Tl2Mn2(SO4)3 (P213): theory against experiment

### Density
| source | value | notes |
|---|---|---|
| lab | 5.006 g/cm³ | langbeinite, X-ray density |
| lab | 5.015 g/cm³ | langbeinite, X-ray density |
| r2SCAN+U+rVV10 | 5.13 g/cm³ | calculated |
| r2SCAN+U | 5 g/cm³ | calculated |